Simulation summary

## Co(CH₂CHCH₂)(CO)₃ adsorbate on Co(0001)
rev-vdW-DF2 results
C-H bond length within the adsorbate: 1.14 Å
longest C-O bond length within the adsorbate: 1.23 Å

## SiCl₃CH₃ adspecies on the Si termination of tetragonal MoSi₂(112)
rev-vdW-DF2 results
C-H bond length within the adsorbate: 1.10 Å
C-Si bond length within the adsorbate: 1.85 Å
longest Si-Cl bond length within the adsorbate: 2.07 Å

## Ni(CH2CHCH)Cp adsorbed on Ni-terminated δ-Ni2Si(100) (axes b < a < c)
rev-vdW-DF2 results
C-H bond length within the adsorbate: 1.16 Å

## SiF3CH3 adsorbed on Si-terminated tetragonal WSi2(112)
rev-vdW-DF2 results
C-H bond length within the adsorbate: 1.10 Å
C-Si bond length within the adsorbate: 1.83 Å
Si-F bond length within the adsorbate: 1.59 Å

## MoO(PhMe) adsorbed on Mo(110)
rev-vdW-DF2 results
C-H bond length within the adsorbate: 1.16 Å
Mo-O bond length within the adsorbate: 2.07 Å

## CH₃N(C)CH₂CH₂N(CH₂)CH₃/CoAl(110) with mixed Al/Co termination
rev-vdW-DF2 results
C-H bond length within the adsorbate: 1.18 Å

## SiF₃CH₃ on Si-terminated Mo₃Si(110)
rev-vdW-DF2 results
C-H bond length within the adsorbate: 1.10 Å
C-Si bond length within the adsorbate: 1.83 Å
longest Si-F bond length within the adsorbate: 1.60 Å

## CH4 adsorbed on Si-terminated PtSi(011) (axes b < a < c)
rev-vdW-DF2 results
C-H bond length within the adsorbate: 1.10 Å

## TaHCp2 adsorbed on N-terminated ε-TaN(10-11)
rev-vdW-DF2 results
remark: a pose with a barely broken bond is lower; some starts fell apart, so it may be short-lived
C-H bond length within the adsorbate: 1.15 Å
Ta-H bond length within the adsorbate: 1.92 Å

## SiH3CH3 adsorbed on Si-terminated IrSi(011) (axes b < a < c) precovered with 3.2 (Cp) per nm², slab area 1.57 × 10⁻¹⁴ cm² per cell
rev-vdW-DF2 results
C-H bond length within the adsorbate: 1.10 Å
C-Si bond length within the adsorbate: 1.88 Å
Si-H bond length within the adsorbate: 1.50 Å

## CH4 adsorbed on Si-terminated NbSi2(10-12)
rev-vdW-DF2 results
C-H bond length within the adsorbate: 1.10 Å

## Rh(C₂H₄)₂(acac) adsorbed on the Rh(211) surface, acac: acetylacetonate
rev-vdW-DF2 results
C-H bond length within the adsorbate: 1.16 Å
longest Rh-O bond length within the adsorbate: 2.23 Å
longest C-O bond length within the adsorbate: 1.35 Å